First-principles data

When a surface Pd atom (bonded to H and 9 Pd; level with the adsorbate-free surface's top heavy atom; one of 4 alike) beside reacted H2 (split into 2 × H (on Pd)) on bare Pd(111) (coverage 0.95 per nm²) is calculated with r2SCAN ΔSCF on r2SCAN+rVV10 geometries (remark: other products may be lower), the Pd 3d5/2 core-level binding energy (CLBE, Fermi-level reference, aligned to one measured peak) is 335.06 eV, the binding energy offset of the palladium 3d5/2 photoemission peak from the substrate's own peak is -0.03 eV, the initial-state contribution to the substrate-referenced palladium 3d5/2 binding-energy shift is -0.31 eV and the Pd 3d5/2 XPS shift due to final-state effects, measured from the substrate's own peak is 0.28 eV.